DFT results

ordered ZnS0.5Se0.25Te0.25 (I-4, tetragonal), neutral interstitial Li (Li_i), relative to the pure elements, supercell of 32 atoms by PET-OMat-S+D3(BJ) (machine-learned potential) → defect formation energy -0.20 eV
SrLaIr2Ge4 (Amm2, orthorhombic), (010) surface, film thickness 11.0 Å by HSE06 hybrid DFT → calculated band gap 0.00 eV
BaCaBiBr (R-3m) by r2SCAN meta-GGA → volume 39.9 Å³/atom
Fe (R-3m), (0001) surface, 3.9 Å film by DFT (PBEsol) → density of states within about 0.2 eV of the Fermi level 1.945 states/eV per atom